Calculations on a surface Cu atom (bonded to 9 Cu, and to P of the adsorbate; level with the adsorbate-free surface's top heavy atom) beside reacted POCl3 (split into Cl2OP (on Cu) and Cl (on Cu)) on Cu(111) (clean surface) (coverage 1.14 per nm²) with r²SCAN+rVV10 (remark: other products may be lower) yield a shortest Cu–Cu bond length of 2.47 Å, a Cu-Cu bond length (max) of 2.61 Å and a bond length between surface Cu and adsorbate P of 2.20 Å.